According to PBEsol, Hf3N4 (I-43d, #220) has a conduction-band effective mass of 0.55 mₑ.
According to RPBE, ordered Mg0.75Zn0.25O (Imm2, #44) (uniaxial strain ε = +2% along [100]) has a conduction-band effective mass of 0.32 mₑ.
According to r2SCAN+rVV10, SnMgO2 (P4mm, #99) has a conduction-band effective mass of 0.49 mₑ.
At the PBE level, Pb2ZrSnO6 (Amm2, #38) (biaxial ε∥ = -0.75%, (100) plane) shows a conduction-band effective mass of 0.31 mₑ.
According to PBEsol, Al4PAs2Sb (R3m, #160) has a conduction-band effective mass of 0.32 mₑ.
According to RPBE+D3, ordered Sn0.5Si0.5O2 (P21, #4) (at 1.5 GPa) has a conduction-band effective mass of 0.56 mₑ.
At the PBEsol level, CaPbZr2O6 (Pmm2, #25) (remark: doubtful) shows a conduction-band effective mass of 0.90 mₑ.
According to PBEsol, MgCdSn2O6 (R3, #146) (uniaxial strain ε = +4.5% along [0001]) has a conduction-band effective mass of 0.22 mₑ.
At the AM05 level, InAl5As6 (P3m1) (+2.4% shear strain between [1-100] and [11-20]) shows a conduction-band effective mass of 0.33 mₑ.
According to BLYP, SrPbTi2O6 (Amm2, #38) (remark: doubtful) has a conduction-band effective mass of 0.76 mₑ.
At the PBEsol level, ordered Mg0.4Zn0.6O (Imm2, #44) (biaxial ε∥ = +3%, (010) plane) shows a conduction-band effective mass of 0.22 mₑ.
At the PBE+D3(BJ) level, CdHgPCl (Pmm2, #25) (biaxial ε∥ = -2.4%, (010) plane) shows a conduction-band effective mass of 0.16 mₑ.
At the PBE level, GaAlO3 (P21) (+0.75% uniaxial strain along [100]) shows a conduction-band effective mass of 0.41 mₑ.
According to r2SCAN+rVV10, WMoSSe3 (P3m1, #156) ([1-100], [11-20] shear strain component = +4.5%) (remark: doubtful) has a conduction-band effective mass of 0.57 mₑ.
According to PBEsol, SnSiS4 (C2) has a conduction-band effective mass of 0.64 mₑ.
According to r2SCAN, Li2Sr6SbAsO12 (R-3, #148) (+1.6% biaxial strain parallel to (11-20), zero out-of-plane strain) has a conduction-band effective mass of 0.44 mₑ.